DFT results

- zinc mercury selenide (Zn2HgSe3) (P1, no. 1): r²SCAN+rVV10 me* 0.15 m0
- Ag4Y4Se3STe4 (Pm, no. 6), under +5.4% shear between [001] and [010]: GGA-PBEsol me* 0.57 m0
- CdBaAsF (P4/nmm, no. 129), under uniaxial strain of -1.5% in the [001] direction: DFT-LDA me* 0.23 m0
- calcium tin telluride (CaSn2Te3) (Immm, no. 71): HSE me* 0.13 m0
- Pb4H6Cl10Si4 (P-1, no. 2), under uniaxial strain of -3.6% in the [100] direction: rVV10 me* 0.83 m0
- yttrium gallium oxide (Y3GaO6) (Cmc2_1, no. 36): GGA-PBEsol me* 0.46 m0
- C11H20N2Te3 (P1): rVV10 (remark: doubtful) me* 3.47 m0
- CH2As4 (P1): GAM (remark: doubtful) me* 0.36 m0
- lanthanum lutetium oxide (P3m1, no. 156), under biaxial strain of +0.8% in the (11-20) plane: vdW-DF-C09 (remark: doubtful) me* 1.13 m0
- scandium thiophosphate (P-1, no. 2), under biaxial strain of -2.25% in the (001) plane: GLLB-SC me* 0.97 m0
- AlNaSiS4 (I-4, no. 82), same cell size and shape as AgAlSiS4: r²SCAN me* 0.77 m0
- caesium uranyl chloride (C2/m, no. 12): LDA+U (remark: doubtful) me* 8.11 m0